Computed values

1. β-NaFeO2-type MgSiN$_2$: r2SCAN with independent particles and HSE06's gap, at 589 nm birefringence at 589 nm (if below the direct band gap) 0.021, refractive index at 589 nm (for photon energies below the direct gap) 2.00